RPBE run on SnGeSi2O8 (C2) (remark: doubtful: it includes the strain energy of another functional's geometry) finished: energy of mixing ΔE_mix (reference states: SnSiO4 and GeSiO4, both in space group C2221) = 1.266 meV/atom